Within PBEsol, Si: silicon with 1 N and 2 O added, and 2 Si removed, in charge state −1, structure 1f54c9 is found to have a total energy change from the initial state of 0.20 eV.

SiO2: α-quartz with 3 O added, in charge state −2, structure 596c86 was studied in PBEsol, where its total energy change from the initial state equals -0.89 eV.

Within PBEsol, HfO2: monoclinic HfO2 with 1 N and 1 H added, structure a4138f is found to have a total energy change from the initial state of -0.20 eV.

Within PBEsol, GaN: GaN with 2 Ga and 1 Mg added, in charge state +2, structure 0ef968 is found to have a total energy change from the initial state of 0.52 eV.